Formula & Space group & System & Functional & Result \\
\hline
Rh$_3$IrCa$_2$ & R$\bar{3}$m, rhombohedral & - & DFT-r2SCAN & density of states within about 0.4 eV of the Fermi energy 0.954 states/eV per atom \\
Cu$_5$Ta & P4/mmm, tetragonal & - & DFT-r2SCAN & V/N 12.6 Å3/atom \\
Zn$_4$Ba$_3$Si$_4$ & Immm, orthorhombic & neutral interstitial Zn (Zn$_\text{i}$), 33-site supercell & DFT-HSE06 & density of states within about 0.4 eV of the Fermi energy 0.211 states/eV per atom \\
Cu11Al & P-62m & Au substituting for Cu (site 4 of 4), 1 in 33 & DFT-HSE06 & substitution energy E$_{sub}$ -0.18 eV \\